Q: What does HSE06 give for Pt2Fe2Zr4Sb3As (space group C2)?
A: The average distance d_avg from Sb to the 10 nearest atoms is 2.917 Å and the average distance d_avg from As to the 10 nearest atoms is 2.881 Å.